Calculated properties

compound & symmetry & case & theory & remark & cell spin magnetic moment [Bohr magnetons] & max. atomic spin moment m$_s$ [Bohr magnetons] \\
\hline
KNbO$_3$ & Amm2, No. 38 & zirconium dopant on a niobium site, 1 in 8 & r²SCAN+D3(BJ)-ATM & doubtful: the moment doesn't fit the electron count, so bands are partly filled on this k-mesh & 0.555 & 0.044 \\